Computed values

orthorhombic Rb2CuTaS4 in Fddd, #70, gap: HSE06 by the Bethe-Salpeter equation (on r2SCAN's bands, from HSE06's gap) -> E_opt (lowest bright exciton, band gap from HSE06) 2.43 eV
tetragonal BaRh2C in P4/mmm, #123 by r²SCAN -> net magnetic moment μ 0.00 Bohr magnetons per atom